First-principles data

r2SCAN meta-GGA gives Ca$_{3}$Ni$_{4}$P$_{4}$ (space group Immm) a density of states at the Fermi level of 0.56 per eV per atom.
r2SCAN meta-GGA gives PrAsSe (space group P4/nmm) a density of states at the Fermi level of 0.14 per eV per atom.
r2SCAN meta-GGA predicts that RhGeS (space group P2$_{1}$) has an energy separation between the two highest valence bands of 0.13 eV.
r2SCAN+U shifted to the HSE06 gap predicts that åkermanite-type Ba$_{2}$MnGe$_{2}$O$_{7}$ has a n(E ⊥ c) at 589 nm of 1.76 and a c-axis refractive index at 589 nm of 1.79.
r2SCAN meta-GGA predicts that Li4Ba (space group P63/mmc) has an elastic constant C$_{11}$ of 20.8 GPa, an elastic constant C$_{12}$ of 6.7 GPa, an elastic constant C$_{13}$ of 7.3 GPa, an elastic constant C$_{33}$ of 18.6 GPa and an elastic constant C$_{44}$ of 4.1 GPa.
r2SCAN+U gives Na$_{2}$CoSi$_{4}$O$_{10}$ (space group P$\bar{1}$) an EFG tensor eigenvalue V$_{zz}$ for Co of -7.21 ×10²¹ V/m², an EFG asymmetry parameter η at the Co site of 0.93, a magnitude of e²qQ/h at the Co site of 73.2 MHz and a highest NQR transition frequency for Co of 14.2 MHz.
r2SCAN+rVV10 shifted to the HSE06 gap predicts that AuK₄RbP₂ (space group P6₃/mmc) has a n(E ⊥ c) at 589 nm of 2.57 and a c-axis refractive index at 589 nm of 3.97.
HSE06 hybrid DFT predicts that CuIrF$_{6}$ (space group P$\bar{1}$) has a calculated minimum direct band gap of 2.11 eV.
r2SCAN meta-GGA gives Ti3Nb3Au2 (space group R32) a calculated band gap of 0.00 eV.
r2SCAN meta-GGA predicts that MgCd(AsO$_{4}$)F (space group C2/c) has a volume of 11.9 A^3/atom.
r2SCAN+U gives Ca$_{3}$Cu$_{2}$O$_{4}$F$_{2}$ (space group I4/mmm) a volume of 12.3 A^3/atom.
r2SCAN meta-GGA gives Sc$_{2}$CrAl$_{3}$ (space group P6$_{3}$/mmc) a ΔE$_{f}$ of -0.46 eV per atom.
r2SCAN with spin–orbit coupling gives LaSeF (space group P6$_{3}$/mmc) an energy separation of the spin-split valence bands of 0.00 meV, a valence-band spin-splitting strength α$_{v}$ of 0.00 eV Å, a conduction-electron spin splitting of 0.00 meV and a coefficient α of the linear-in-k spin splitting in the conduction band of 0.00 eV Å.
r2SCAN+rVV10 predicts that Fe$_{4}$Te$_{3}$Se (space group Imm2) has a density of states at the Fermi level of 0.11 per eV per atom.
r2SCAN meta-GGA gives LiCmSe$_{2}$ (space group I4$_{1}$/amd) a maximum integrated spin magnetization within an atomic sphere of 6.73 Bohr magnetons.
r2SCAN meta-GGA predicts that the 193Ir Mössbauer resonance in La$_{2}$IrGe$_{3}$ (space group Pmm2) has an isomeric shift of iridium referred to Ir metal of 0.54 mm/s.
r2SCAN+rVV10 predicts that VMoSe$_{2}$S$_{2}$ (space group P$\bar{6}$m2) has an EFG tensor eigenvalue V$_{zz}$ for V of -6.52 ×10²¹ V/m², an EFG asymmetry parameter η at the V site of 0.00, a magnitude of e²qQ/h at the V site of 8.20 MHz, a highest NQR transition frequency for V of 1.76 MHz, an EFG tensor eigenvalue V$_{zz}$ for Mo of -6.07 ×10²¹ V/m² and an EFG asymmetry parameter η at the Mo site of 0.00.
r2SCAN meta-GGA gives PtGaCrO$_{6}$ (space group P4$_{2}$nm) a μ_Pt of -0.18 Bohr magnetons and a μ_Cr of 1.52 Bohr magnetons.
r2SCAN meta-GGA predicts that Sc2IO6 (space group P42/mnm) has an imaginary part of the dielectric constant due to interband transitions at 3 eV of 3.3 and an imaginary part of the dielectric constant due to interband transitions at 5 eV of 1.4.
r2SCAN meta-GGA gives L12 Pt$_{3}$Ag (space group Pm$\bar{3}$m) a L* (CIELAB colour) of 87, a CIELAB a* (+ red, − green) of 2, a CIELAB b* of 2 and a C* of 2.
r2SCAN meta-GGA predicts that BaLaAg$_{2}$ (space group P4/mmm) has a n(Ag 4d) per atom summed over filled states of 9.8 and an E$_{F}$-referenced center of mass of the occupied Ag 4d partial DOS of -5.02 eV.
r2SCAN meta-GGA predicts that LaMg$_{10}$Zn$_{2}$ (space group Fmmm) has an elastic constant C$_{44}$ of 46.5 GPa, an elastic constant C$_{55}$ of 30.9 GPa and an elastic constant C$_{66}$ of 35.3 GPa.
r2SCAN+U gives MgMn$_{6}$O$_{12}$ (space group Cc) a volume of 10.4 A^3/atom.
r2SCAN+rVV10 gives Sr2CaInN (space group P4/mmm) a ΔE$_{f}$ of -0.69 eV per atom.
Measurements on NiCl2·6H2O (C2/m) find a refractive index of 1.617 (nickelbischofite, at 589 nm, single value for biaxial crystal). r2SCAN+U+rVV10 shifted to the HSE06 gap predicts that NiCl$_{2}$·6H$_{2}$O (space group C2/m) has a refractive index in the long-wavelength limit of 1.59, an ε$_{inf}$ of 2.51, a n at 589 nm of 1.60, a double refraction at long wavelengths of 0.074, an optical birefringence at 589 nm of 0.078 and an Abbe coefficient of 57.
r2SCAN shifted to the HSE06 gap gives Na2MgHfSe4 (space group P2/m) a calculated absorption onset relative to the band gap of 0.05 eV, an E$_{onset}$ (direct absorption, α = 10/μm) of 3.10 eV, a linear absorption coefficient (direct transitions, 589 nm) of 3.6 per μm and a limiting efficiency of a 0.5-micrometre-thick solar cell based on the direct absorption spectrum of 23.9 %.
r2SCAN+rVV10 predicts that C$_{14}$H$_{12}$ClCoN$_{11}$ (space group P2$_{1}$) has a mean Bader charge on cobalt atoms of 1.39 e, a mean Bader charge on carbon atoms of 0.80 e, a mean Bader charge on nitrogen atoms of -1.34 e, a mean Bader charge on hydrogen atoms of 0.25 e and a mean Bader charge on chlorine atoms of -0.77 e.
r2SCAN+rVV10 gives Ca6Sb2AsP (space group P21/c) a rate of change of the band gap with pressure of -10.1 meV/GPa, a calculated volumetric deformation potential of the energy gap of 0.41 eV, a calculated derivative of the smallest direct gap with respect to ln V of 0.41 eV and a B of 41.0 GPa.
r2SCAN meta-GGA predicts that Ce2Ni2Sn (space group Immm) has a volume of 21.1 A^3/atom.
r2SCAN with spin–orbit coupling predicts that RbZn(HSeO$_{3}$)$_{2}$Cl (space group P2/c) has a r²SCAN bandgap including SOC of 4.92 eV.
r2SCAN meta-GGA predicts that Co$_{2}$Rh$_{4}$Ir$_{5}$ (space group C2/m) has a n(Co 3d) per atom summed over filled states of 7.6, an E$_{F}$-referenced center of mass of the occupied Co 3d partial DOS of -2.69 eV, a n(Rh 4d) per atom summed over filled states of 8.2, an E$_{F}$-referenced center of mass of the occupied Rh 4d partial DOS of -3.15 eV, a n(Ir 5d) per atom summed over filled states of 7.8 and an E$_{F}$-referenced center of mass of the occupied Ir 5d partial DOS of -3.81 eV.
r2SCAN meta-GGA gives LiCa$_{2}$ReN$_{4}$ (space group P2$_{1}$/m) a ΔE$_{f}$ of -1.04 eV per atom.